With hybrid DFT (HSE06), we obtain for orthorhombic Bi2O2S [Pnnm] (at 3 GPa) (remark: doubtful: the cell's symmetry or starting geometry may have kept it from a lower structure) a maximum distance from S to its first-shell neighbors of 3.790 angstrom and a ΔV/V_0 of -4.864 %.

Calculations on orthorhombic InGaS3 [Cmc21] (+2.4% biaxial strain in the (010) plane) with r²SCAN+D3(BJ) yield a maximum distance from S to its first-shell neighbors of 2.718 angstrom and an out-of-plane strain ε_⊥ for the (010) orientation of -1.822 %.

With hybrid DFT (HSE06), we obtain for LiSeAsS [Cm] (+1% biaxial strain in the (100) plane) a maximum distance from S to its first-shell neighbors of 2.176 angstrom.

With hybrid DFT (HSE06), we obtain for monoclinic Pb2Sn2HgS5 [Cm] (+0.5% biaxial strain in the (001) plane) a maximum distance from S to its first-shell neighbors of 3.167 angstrom and an out-of-plane strain ε_⊥ for the (001) orientation of -0.394 %.

With r²SCAN+D3(BJ), we obtain for orthorhombic ScHSSe [Cmc21] a maximum distance from S to its first-shell neighbors of 2.619 angstrom.

Calculations on monoclinic LiS8 [Cm] (at 4.5 GPa) with DFT (r2SCAN) yield a maximum distance from S to its first-shell neighbors of 1.891 angstrom and a ΔV/V_0 of -13.98 %.

Calculations on orpiment (As2S3) (-2.4% uniaxial strain along [001]) with r²SCAN+D3(BJ) yield a maximum distance from S to its first-shell neighbors of 2.286 angstrom and a mean transverse strain ε_trans of 1.196 %.

With HSE06+D3, we obtain for triclinic C13H6S12 [P-1] a maximum distance from S to its first-shell neighbors of 1.827 angstrom.

With HSE06+D3, we obtain for triclinic C22H12S4 [P-1] (at 1 GPa) a maximum distance from S to its first-shell neighbors of 1.739 angstrom and a ΔV/V_0 of -6.822 %.

With r²SCAN+D3(BJ), we obtain for monoclinic TaW2ReS8 [Cm] (+2% uniaxial strain along [001]) a maximum distance from S to its first-shell neighbors of 2.457 angstrom and a mean transverse strain ε_trans of -0.357 %.

With r²SCAN+D3(BJ), we obtain for triclinic C7H9NO6S [P-1] (at 1 GPa) a maximum distance from S to its first-shell neighbors of 1.570 angstrom and a ΔV/V_0 of -4.251 %.

With hybrid DFT (HSE06), we obtain for AuAgS4 [P2/c] (+3% biaxial strain in the (001) plane) a maximum distance from S to its first-shell neighbors of 2.038 angstrom and an out-of-plane strain ε_⊥ for the (001) orientation of -1.838 %.

Calculations on TeSO4 [C2/c] (at 4 GPa) with HSE06+D3 yield a maximum distance from S to its first-shell neighbors of 1.434 angstrom and a ΔV/V_0 of -21.51 %.

With r²SCAN+rVV10, we obtain for orthorhombic MoS3 [Pnma] a maximum distance from S to its first-shell neighbors of 2.543 angstrom.

Calculations on Co2S [Cmcm] with r²SCAN+D3(BJ) yield a maximum distance from S to its first-shell neighbors of 2.161 angstrom.

With HSE06+D3, we obtain for triclinic C8H9NOS [P-1] (at 4.5 GPa) a maximum distance from S to its first-shell neighbors of 1.658 angstrom and a ΔV/V_0 of -19.13 %.

With DFT (r2SCAN), we obtain for Ni2AgS4 [P2/m] (at 3 GPa) a maximum distance from S to its first-shell neighbors of 2.743 angstrom and a ΔV/V_0 of -3.252 %.

Calculations on monoclinic VFe5S8 [Pm] (-1.6% biaxial strain in the (001) plane) with DFT (r2SCAN) yield a maximum distance from S to its first-shell neighbors of 2.397 angstrom and an out-of-plane strain ε_⊥ for the (001) orientation of 1.402 %.

Calculations on triclinic RbKH2S2O6 [P1] (+1.5% uniaxial strain along [001]) with hybrid DFT (HSE06) yield a maximum distance from S to its first-shell neighbors of 1.624 angstrom and a mean transverse strain ε_trans of -0.346 %.

With r²SCAN+D3(BJ), we obtain for monoclinic C2N4O4S3 [C2/c] (at 1.5 GPa) a maximum distance from S to its first-shell neighbors of 1.713 angstrom and a ΔV/V_0 of -8.401 %.

Calculations on dimorphite (As4S3) (at 1.5 GPa) with HSE06+D3 yield a maximum distance from S to its first-shell neighbors of 2.236 angstrom and a ΔV/V_0 of -14.56 %.

Calculations on Cd2Zn4STe2Se3 [Cm] (-1% biaxial strain in the (001) plane) with hybrid DFT (HSE06) yield a maximum distance from S to its first-shell neighbors of 2.553 angstrom and an out-of-plane strain ε_⊥ for the (001) orientation of 0.725 %.

With r²SCAN+D3(BJ), we obtain for monoclinic TiVSn2S8 [P2/m] (+2% biaxial strain in the (001) plane) a maximum distance from S to its first-shell neighbors of 2.569 angstrom and an out-of-plane strain ε_⊥ for the (001) orientation of -0.731 %.

With r²SCAN+D3(BJ), we obtain for orthorhombic S [Pnnm] (+0.8% biaxial strain in the (010) plane) a maximum distance from S to its first-shell neighbors of 2.052 angstrom and an out-of-plane strain ε_⊥ for the (010) orientation of -0.323 %.

With DFT (r2SCAN), we obtain for monoclinic Ge4SSe2Te [P2/m] (at 3 GPa) a maximum distance from S to its first-shell neighbors of 2.752 angstrom and a ΔV/V_0 of -4.470 %.

With hybrid DFT (HSE06), we obtain for triclinic Zn6S2Te3Se [P1] (at 1 GPa) a maximum distance from S to its first-shell neighbors of 2.398 angstrom and a ΔV/V_0 of -1.669 %.

With r²SCAN+rVV10, we obtain for orthorhombic CdSnSSe [Pmm2] (at 2 GPa) a maximum distance from S to its first-shell neighbors of 2.817 angstrom and a ΔV/V_0 of -4.692 %.

Calculations on C10H8N2S2 [P21/c] (at 6 GPa) with HSE06+D3 yield a maximum distance from S to its first-shell neighbors of 1.728 angstrom and a ΔV/V_0 of -21.86 %.

Calculations on monoclinic ordered Zr2Te2.5S0.5 [C2/m] (-1.5% biaxial strain in the (010) plane) with DFT (r2SCAN) yield a maximum distance from S to its first-shell neighbors of 2.588 angstrom and an out-of-plane strain ε_⊥ for the (010) orientation of 0.798 %.

Calculations on monoclinic Ag4SnSiS6 [Cm] (+3% shear strain between [100] and [010]) with hybrid DFT (HSE06) (remark: doubtful: the result may have an error that comes from the set-up or the analysis) yield a maximum distance from S to its first-shell neighbors of 2.609 angstrom.

Calculations on monoclinic Cd4Zn2S3Te3 [Cm] (-1% biaxial strain in the (001) plane) with hybrid DFT (HSE06) yield a maximum distance from S to its first-shell neighbors of 2.576 angstrom and an out-of-plane strain ε_⊥ for the (001) orientation of 0.778 %.

With DFT (PBEsol), we obtain for monoclinic Pb2CdSn3S6 [C2/m] (-1% uniaxial strain along [100]) a maximum distance from S to its first-shell neighbors of 3.177 angstrom and a mean transverse strain ε_trans of 0.230 %.